## Cu3Sn [P63/mmc]
vdW-DF-cx results
N(E) within ~0.4 eV of E_F: 0.258 states/eV per atom

## ZnCu2GeS2Te2 [Fmm2, orthorhombic], Si_Ge defect, sublattice concentration 1/4
r2SCAN+D3(BJ) results
N(E) within ~0.4 eV of E_F: 0.097 states/eV per atom

## NbCrN [P4/nmm]
DFT-PBEsol results
N(E) within ~0.4 eV of E_F: 0.392 states/eV per atom

## SnGa4Pd3Ba2 [C222, orthorhombic]
DFT-PBEsol results
N(E) within ~0.4 eV of E_F: 0.541 states/eV per atom

## PbSi3 [P-4m2, tetragonal], Ga_Pb defect, sublattice concentration 1/8
LAK results
N(E) within ~0.4 eV of E_F: 0.190 states/eV per atom

## BiLa4Te7 [P-4m2, tetragonal], Bi_Te^× defect (site 4 of 5), 24-atom supercell
N12 results
remark: doubtful
N(E) within ~0.4 eV of E_F: 0.349 states/eV per atom

## ZnAg2Pd2 [I4/mmm, tetragonal]
HSEsol results
N(E) within ~0.4 eV of E_F: 0.202 states/eV per atom

## CuSr2Ba [R3m, rhombohedral], K_Sr defect (site 2 of 2), sublattice concentration 1/14
mBEEF results
N(E) within ~0.4 eV of E_F: 1.010 states/eV per atom

## TiPt4Si3 [Cmm2, orthorhombic]
DFT (r2SCAN) results
remark: doubtful: the cells may differ in a second way, such as a distortion that only some of them made, so their differences needn't come from the stated change
N(E) within ~0.4 eV of E_F: 0.352 states/eV per atom

## ZnAu2Pt [P4mm, tetragonal]
DFT (LDA) results
N(E) within ~0.4 eV of E_F: 0.305 states/eV per atom

## pyrite-type RuO2, Si_Ru defect, sublattice concentration 1/8
r2SCAN+SOC results
N(E) within ~0.4 eV of E_F: 0.556 states/eV per atom

## 2H-TaSe2 [P63/mmc, hexagonal]
DFT (LDA) results
N(E) within ~0.4 eV of E_F: 0.683 states/eV per atom

## NiTi2 [Fd-3m, cubic]
SOGGA results
N(E) within ~0.4 eV of E_F: 1.445 states/eV per atom

## Cu2Ag7 [C2/m, monoclinic]
hybrid DFT (HSE06) results
N(E) within ~0.4 eV of E_F: 0.231 states/eV per atom

## Cu2YMg [Fm-3m, cubic]
rev-vdW-DF2 results
remark: doubtful: the k-mesh, or the interpolation on it, may be too coarse
N(E) within ~0.4 eV of E_F: 0.689 states/eV per atom

## AlCoIrTa [P4mm, tetragonal]
TM results
N(E) within ~0.4 eV of E_F: 0.621 states/eV per atom

## SnRh7 [Fm-3m, cubic], Pb_Sn defect, sublattice concentration 1/4
DFT (r2SCAN) results
N(E) within ~0.4 eV of E_F: 1.054 states/eV per atom

## Fe6Ho2BC3 [P-6m2, hexagonal]
mBEEF results
remark: doubtful: the cells may be in different spin or electronic states, so their differences needn't come from the stated change
N(E) within ~0.4 eV of E_F: 0.905 states/eV per atom

## CrFe2GaC [P4/mmm], neutral Fe-on-Cr antisite, 30-atom cell
r2SCAN+rVV10 results
N(E) within ~0.4 eV of E_F: 0.676 states/eV per atom
degree of spin polarisation around E_F: -31.20 %
total magnetization of the cell: 38.22 μB
largest local spin magnetic moment μ_spin: 2.229 μB

## Ag13Pd3 [Amm2, orthorhombic]
BEEF-vdW results
N(E) within ~0.4 eV of E_F: 0.257 states/eV per atom

## Ta2Se3 [P21/m, monoclinic]
SOGGA results
N(E) within ~0.4 eV of E_F: 0.376 states/eV per atom

## ZnRu2Ba3O9 [P-3m1, trigonal], Re_Ru defect, sublattice concentration 1/4
DFT (r2SCAN) results
N(E) within ~0.4 eV of E_F: 0.490 states/eV per atom

## Zn2PtZr [F-43m, cubic], Ag_Zn defect (next to 4 Pt and 4 Zn), sublattice concentration 1/16
r2SCAN+SOC results
N(E) within ~0.4 eV of E_F: 0.414 states/eV per atom

## ScFeGe [P4/nmm], Cr substituting for Fe, 1 in 8
DFT-PBEsol results
N(E) within ~0.4 eV of E_F: 0.939 states/eV per atom
degree of spin polarisation around E_F: -24.69 %
total magnetization of the cell: 10.97 μB
largest local spin magnetic moment μ_spin: 1.732 μB